DFT results

Calculations on a neutral Ti vacancy defect (Vac_Ti) in Zr3TiAs4 (P3m1) (32-atom supercell, referenced to the pure elements) with SG4 (remark: doubtful) yield a ΔEf of 2.67 eV.

With TASK, we obtain for Fe at the vanadium position (Fe_V) in D022 VPd3 (1 out of 8) an electronic density of states near the Fermi level (within about 0.4 eV) of 0.899 states/eV per atom, a spin polarization around the Fermi energy of 39.40 % and a maximum spin magnetic moment on a single atom of 3.650 μ_B.

With DFT (PBEsol), we obtain for MgY2(110) surface (P4/mmm) (t_film = 5.2 Å) an E_vac − EF of 3.23 eV.

With HSE06 hybrid DFT, we obtain for vanadium at the Mg position in calcium titanate-type MgAl2O4 (1 out of 10) (remark: doubtful: the result may have an error that comes from the set-up or the analysis) a mean dopant–neighbour distance over the 6 closest atoms of 2.158 Å.

With HSE06 hybrid DFT, we obtain for a neutral Ga-on-Al antisite defect (Ga_Al) (site 3 of 3) in Ga3Al3AsSb5 (P3m1) (36-atom supercell, referenced to the pure elements) (remark: doubtful: it includes the strain energy of another functional's geometry) a ΔEf of 0.26 eV.

With B3LYP, we obtain for inverse spinel Mg2TiO4 (Imma) a calculated maximum gap around the Fermi energy of 4.619 eV and a calculated gap between the highest occupied and lowest unoccupied levels of 4.619 eV.

Calculations on Ag2HgSiSe3Te(010) surface (Cm) (t_film = 16.7 Å) with DFT (PBEsol) yield a valence band maximum below the vacuum level of 5.56 eV.

With r2SCAN meta-GGA, we obtain for Te at the Br position (Te_Br) in Li4CuNBr2 (Immm) (1 out of 10) an energy of substitution of 1.60 eV.

Calculations on I at the Te position (I_Te) (next to 3 Mo) in WMoTe4 (P-6m2) (1 out of 16) with DFT-LDA (remark: doubtful: it includes the strain energy of another functional's geometry) yield an energy of substitution of 0.56 eV.

Calculations on Mg3PtPd2(101) surface (P4/mmm) (t_film = 11.5 Å) with r2SCAN+SOC yield an E_vac − EF of 3.66 eV.

With PBEsol+DMFT, we obtain for Rb2PdH4 (P42/mnm) a largest long-lived d-shell local moment in the paramagnetic state of 0.023 μ_B and a maximum equal-time d-shell moment of 0.660 μ_B.

Calculations on Pd6Au2Ag (C2/m) with r2SCAN+SOC yield an electronic density of states near the Fermi level (within about 0.4 eV) of 1.145 states/eV per atom.